{"compound": "the aqueous cleavage of the Si-O bond of SiH2(OSiH3)-OSiH3 (a cluster model of hydrogen silsesquioxane) by F⁻", "system": "3 further explicit waters, etchant at 1 mol/L, associative path", "method": "PBE0-D3(BJ)/SMD//B3LYP-D4", "remark": "this method missed its lab check", "Gibbs energy of the reactant complex relative to the separated reactants (25 °C) [kJ/mol]": 33.0, "Gibbs energy of the intermediate relative to the separated reactants (adduct, 25 °C) [kJ/mol]": 28.3, "Gibbs energy of the product complex relative to the separated reactants (25 °C) [kJ/mol]": 35.3}
{"compound": "aqueous-phase Si–Cl cleavage through HF attack on a Si(SiH3)3–Cl cluster representing silicon after halogen etching", "system": "6 further explicit waters, etchant at 1 mol/L, associative path", "method": "LC-ωPBE-D3(BJ)/SMD//B3LYP-D4", "remark": "this method missed its lab check", "Gibbs energy of the reactant complex relative to the separated reactants (25 °C) [kJ/mol]": 36.5, "Gibbs energy of the intermediate relative to the separated reactants (adduct, 25 °C) [kJ/mol]": 11.9, "Gibbs energy of the product complex relative to the separated reactants (25 °C) [kJ/mol]": -6.6}
{"compound": "reaction of aqueous HF2⁻ and NH4⁺ with Si(OSiH3)(SiH3)2-H that breaks its Si-H bond (a cluster representing the native oxide on silicon)", "system": "3 further explicit waters, etchant at 1 mol/L, its parts already together, associative path", "method": "ωB97M-V/C-PCM//B3LYP-D4", "remark": "this method missed its lab check", "Gibbs energy of the reactant complex relative to the separated reactants (25 °C) [kJ/mol]": 38.0, "Gibbs energy of the first transition state relative to the separated reactants (Si-F forms and 2 H transfers, 25 °C) [kJ/mol]": 49.0, "Gibbs energy of the intermediate relative to the separated reactants (adduct, 25 °C) [kJ/mol]": 42.3, "Gibbs energy of the second transition state relative to the separated reactants (Si-H breaks and H transfer, 25 °C) [kJ/mol]": 71.2, "Gibbs energy of the product complex relative to the separated reactants (25 °C) [kJ/mol]": -69.4}
{"compound": "aqueous cleavage of the Si-O bond of SiF-O at a corner of the prism Si6O9, on the edge between its two triangles, whose other corners bear H (a cluster model of SiO2) by HF2⁻", "system": "3 further explicit waters, etchant at 1 mol/L, associative path", "method": "ωB97M-V/SMD//B3LYP-D4", "remark": "this method missed its lab check", "Gibbs energy of the reactant complex relative to the separated reactants (25 °C) [kJ/mol]": 29.8, "Gibbs energy of the first transition state relative to the separated reactants (Si-F forms, 25 °C) [kJ/mol]": 35.3, "Gibbs energy of the first intermediate relative to the separated reactants (adduct, 25 °C) [kJ/mol]": 10.2, "Gibbs energy of the second transition state relative to the separated reactants (Si-F forms and H transfer, 25 °C) [kJ/mol]": 18.6, "Gibbs energy of the second intermediate relative to the separated reactants (adduct, 25 °C) [kJ/mol]": 12.3, "Gibbs energy of the third intermediate relative to the separated reactants (adduct, 25 °C) [kJ/mol]": -2.8}
{"compound": "Zr–O bond cleavage in Zr(OH)3-OZr(OH)3 (ZrO2 cluster model) by HO2⁻ in aqueous solution with the anion's O–O bond left intact", "system": "3 further explicit waters, etchant at 1 mol/L, a path on which the metal first binds the new group", "method": "ωB97M-V/SMD//B3LYP-D4", "remark": "this method missed its lab check; includes the metal's uptake of water; the metal may hold too few waters; forms with a further bridge, which can be much lower, were left out", "Gibbs energy of the reactant complex relative to the separated reactants (25 °C) [kJ/mol]": -92.3, "Gibbs energy of the first transition state relative to the separated reactants (Zr-O forms, 25 °C) [kJ/mol]": -81.9, "Gibbs energy of the first intermediate relative to the separated reactants (with the bond whole and a new group other than water on the metal, 25 °C) [kJ/mol]": -120.2, "Gibbs energy of the second intermediate relative to the separated reactants (with the bond whole and a new group other than water on the metal, 25 °C) [kJ/mol]": -124.9, "Gibbs energy of the third transition state relative to the separated reactants (H transfer, 25 °C) [kJ/mol]": -96.4, "Gibbs energy of the third intermediate relative to the separated reactants (with the bond whole and a new group other than water on the metal, 25 °C) [kJ/mol]": -142.1}
{"compound": "Si–N bond cleavage in Si(CH3)2(NH2)-NHSiH3 (SiCN cluster model) by two HF molecules in aqueous solution", "system": "3 further explicit waters, etchant at 1 mol/L, its parts already together, associative path", "method": "LC-ωPBE-D3(BJ)/SMD//B3LYP-D4", "remark": "this method missed its lab check", "Gibbs energy of the reactant complex relative to the separated reactants (25 °C) [kJ/mol]": -23.8, "Gibbs energy of the first transition state relative to the separated reactants (Si-F forms and H transfer, 25 °C) [kJ/mol]": 11.3, "Gibbs energy of the first intermediate relative to the separated reactants (adduct, 25 °C) [kJ/mol]": -28.2, "Gibbs energy of the second transition state relative to the separated reactants (2 H transfers, 25 °C) [kJ/mol]": -10.9, "Gibbs energy of the second intermediate relative to the separated reactants (adduct, 25 °C) [kJ/mol]": -38.7, "Gibbs energy of the third transition state relative to the separated reactants (Si-N breaks, 25 °C) [kJ/mol]": -11.2}
{"compound": "H3PO4 attack on Ga(OH)2(H2O)–OZn(OH)(H2O)2 with rupture of the Ga–O bond in aqueous solution (molecular model of indium, gallium, zinc or tin oxides such as IGZO or ITO)", "system": "3 further explicit waters, etchant at 1 mol/L, direct path with no adduct", "method": "PBE0-D3(BJ)/SMD//B3LYP-D4", "remark": "this method missed its lab check; includes the metal's uptake of water; the metal may hold too few waters; forms with a further bridge, which can be much lower, were left out", "Gibbs energy of the reactant complex relative to the separated reactants (25 °C) [kJ/mol]": -53.8, "Gibbs energy of the transition state relative to the separated reactants (Ga-O forms, Ga-O breaks and H transfer, 25 °C) [kJ/mol]": -9.5, "Gibbs energy of the product complex relative to the separated reactants (25 °C) [kJ/mol]": -61.9}
{"compound": "aqueous F⁻-assisted H2O2 oxidation of the Si-Si bond of SiH(OH)2-SiH3, a cluster model for silicon", "system": "3 further explicit waters, etchant at 1 mol/L, its parts already together, multistep oxidation", "method": "DLPNO-CCSD(T)/CBS//B3LYP-D4 plus ωB97M-V/SMD solvation", "remark": "this method missed its lab check", "Gibbs energy of the reactant complex relative to the separated reactants (25 °C) [kJ/mol]": 6.3, "Gibbs energy of the first transition state relative to the separated reactants (Si-O forms and H transfer, 25 °C) [kJ/mol]": 58.0, "Gibbs energy of the intermediate relative to the separated reactants (adduct, 25 °C) [kJ/mol]": 52.5, "Gibbs energy of the second transition state relative to the separated reactants (Si-O forms, Si-Si breaks, O-O breaks and 2 H transfers, 25 °C) [kJ/mol]": 58.1, "Gibbs energy of the product complex relative to the separated reactants (25 °C) [kJ/mol]": -547.5}
{"compound": "H2O2-induced oxidation in water of the Si–Ge linkage in a Si(GeH3)(SiH3)(OH)–GeH3 cluster representing SiGe", "system": "3 further explicit waters, etchant at 1 mol/L, multistep oxidation", "method": "ωB97M-V/C-PCM//B3LYP-D4", "remark": "this method missed its lab check", "Gibbs energy of the reactant complex relative to the separated reactants (25 °C) [kJ/mol]": 27.8, "Gibbs energy of the intermediate relative to the separated reactants (adduct, 25 °C) [kJ/mol]": 82.5, "Gibbs energy of the second transition state relative to the separated reactants (Ge-O forms, Si-Ge breaks, O-O breaks and 4 H transfers, 25 °C) [kJ/mol]": 97.5, "Gibbs energy of the product complex relative to the separated reactants (25 °C) [kJ/mol]": -427.4}
{"compound": "Si–N bond cleavage by aqueous HF2⁻ in the silicon nitride cluster model Si(NH2)2(OH)-NHSiH3", "system": "no further explicit waters, etchant at 1 mol/L, associative path", "method": "LC-ωPBE-D3(BJ)/SMD//B3LYP-D4", "remark": "this method missed its lab check; with so few waters the separated reactants lie too high, so the etchant seems too reactive", "Gibbs energy of the reactant complex relative to the separated reactants (25 °C) [kJ/mol]": 11.8, "Gibbs energy of the first transition state relative to the separated reactants (Si-F forms, 25 °C) [kJ/mol]": 61.5, "Gibbs energy of the first intermediate relative to the separated reactants (adduct, 25 °C) [kJ/mol]": -9.1, "Gibbs energy of the second transition state relative to the separated reactants (H transfer, 25 °C) [kJ/mol]": 67.9, "Gibbs energy of the second intermediate relative to the separated reactants (adduct, 25 °C) [kJ/mol]": 22.1, "Gibbs energy of the product complex relative to the separated reactants (25 °C) [kJ/mol]": -24.3}
{"compound": "acid hydrolysis of the Ge–O bond in Ge(OH)F2-OSiH3 (a cluster model of SiGe oxide) with aqueous H3O⁺", "system": "3 further explicit waters, etchant at 1 mol/L, associative path", "method": "LC-ωPBE-D3(BJ)/SMD//B3LYP-D4", "remark": "this method missed its lab check; probably too high, as the hydronium must stay beside the bond", "Gibbs energy of the reactant complex relative to the separated reactants (25 °C) [kJ/mol]": 35.8, "Gibbs energy of the first transition state relative to the separated reactants (Ge-O forms, 25 °C) [kJ/mol]": 54.5, "Gibbs energy of the first intermediate relative to the separated reactants (adduct, 25 °C) [kJ/mol]": 21.9, "Gibbs energy of the second transition state relative to the separated reactants (2 H transfers, 25 °C) [kJ/mol]": 44.1, "Gibbs energy of the second intermediate relative to the separated reactants (adduct, 25 °C) [kJ/mol]": 34.7, "Gibbs energy of the third transition state relative to the separated reactants (H transfer, 25 °C) [kJ/mol]": 35.2}
{"compound": "reaction in which aqueous acid, as H3O⁺, hydrolyzes the W–N bond of a WO2(OH)-NHWO2OH cluster mimicking an oxidized tungsten nitride surface", "system": "3 further explicit waters, etchant at 1 mol/L, hydrolysis", "method": "ωB97M-V/C-PCM//B3LYP-D4", "remark": "this method missed its lab check; includes the metal's uptake of water; the metal may hold too few waters; forms with a further bridge, which can be much lower, were left out", "Gibbs energy of the reactant complex relative to the separated reactants (25 °C) [kJ/mol]": -77.7, "Gibbs energy of the transition state relative to the separated reactants (W-N breaks, 25 °C) [kJ/mol]": -24.6, "Gibbs energy of the product complex relative to the separated reactants (25 °C) [kJ/mol]": -113.3}
{"compound": "the aqueous cleavage of the Si-O bond of Si(C(CH3)3)(OH)2-OSiH3 (a cluster model of a low-k film or a silane's monolayer) by H3PO4", "system": "3 further explicit waters, etchant at 1 mol/L, associative path", "method": "ωB97M-V/C-PCM//B3LYP-D4", "remark": "this method missed its lab check", "Gibbs energy of the reactant complex relative to the separated reactants (25 °C) [kJ/mol]": 20.4, "Gibbs energy of the first transition state relative to the separated reactants (Si-O forms and H transfer, 25 °C) [kJ/mol]": 91.8, "Gibbs energy of the first intermediate relative to the separated reactants (adduct, 25 °C) [kJ/mol]": 65.0, "Gibbs energy of the second intermediate relative to the separated reactants (adduct, 25 °C) [kJ/mol]": 103.2, "Gibbs energy of the third intermediate relative to the separated reactants (adduct, 25 °C) [kJ/mol]": 81.5, "Gibbs energy of the fourth transition state relative to the separated reactants (Si-O breaks, 25 °C) [kJ/mol]": 81.1}
{"compound": "Si-O cleavage by aqueous H2F3⁻ etchant in a Si(OH)3-OB(OH)2 cluster model of BSG (borosilicate glass)", "system": "3 further explicit waters, etchant at 1 mol/L, associative path", "method": "LC-ωPBE-D3(BJ)/SMD//B3LYP-D4", "remark": "this method missed its lab check", "Gibbs energy of the reactant complex relative to the separated reactants (25 °C) [kJ/mol]": 10.8, "Gibbs energy of the first transition state relative to the separated reactants (Si-F forms, 25 °C) [kJ/mol]": 44.2, "Gibbs energy of the intermediate relative to the separated reactants (adduct, 25 °C) [kJ/mol]": 26.1, "Gibbs energy of the second transition state relative to the separated reactants (Si-O breaks and 2 H transfers, 25 °C) [kJ/mol]": 37.2, "Gibbs energy of the product complex relative to the separated reactants (25 °C) [kJ/mol]": -3.5}
{"compound": "aqueous cleavage of the Si-C bond of SiF3-CH=CH2 (a cluster model of a low-k film, as made or after a plasma) by water", "system": "3 further explicit waters, in pure water, associative path", "method": "ωB97M-V/C-PCM//B3LYP-D4", "remark": "this method missed its lab check", "Gibbs energy of the reactant complex relative to the separated reactants (25 °C) [kJ/mol]": 28.7, "Gibbs energy of the first transition state relative to the separated reactants (Si-O forms, 25 °C) [kJ/mol]": 33.6, "Gibbs energy of the first intermediate relative to the separated reactants (adduct, 25 °C) [kJ/mol]": 28.0, "Gibbs energy of the second transition state relative to the separated reactants (H transfer, 25 °C) [kJ/mol]": 31.0, "Gibbs energy of the second intermediate relative to the separated reactants (adduct, 25 °C) [kJ/mol]": 35.4, "Gibbs energy of the third transition state relative to the separated reactants (Si-O forms, Si-C breaks and 2 H transfers, 25 °C) [kJ/mol]": 124.5}
{"compound": "aqueous reaction ZrF3-OSi(OH)3 + F⁻ (Zr–O cleavage, Zr silicate cluster model)", "system": "3 further explicit waters, etchant at 1 mol/L, a path on which the metal first binds the new group", "method": "PBE0-D3(BJ)/SMD//B3LYP-D4", "remark": "this method missed its lab check; includes the metal's uptake of water; the metal may hold too few waters; forms with a further bridge, which can be much lower, were left out", "Gibbs energy of the reactant complex relative to the separated reactants (25 °C) [kJ/mol]": -74.5, "Gibbs energy of the first transition state relative to the separated reactants (Zr-F forms, 25 °C) [kJ/mol]": -37.4, "Gibbs energy of the first intermediate relative to the separated reactants (with the bond whole and a new group other than water on the metal, 25 °C) [kJ/mol]": -94.1, "Gibbs energy of the second transition state relative to the separated reactants (2 H transfers, 25 °C) [kJ/mol]": -58.2, "Gibbs energy of the second intermediate relative to the separated reactants (with the bond whole and a new group other than water on the metal, 25 °C) [kJ/mol]": -68.6, "Gibbs energy of the product complex relative to the separated reactants (25 °C) [kJ/mol]": -74.2}